compound & symmetry & method & V/N [Å3/atom] \\
\hline
Sr3RuSb2O6 & P-3m1, No. 164 & MACE-MPA-0 (machine-learned potential) & 16.2 \\
Sc4Ru3Ga & R-3m, No. 166 & GGA-PBEsol & 16.3 \\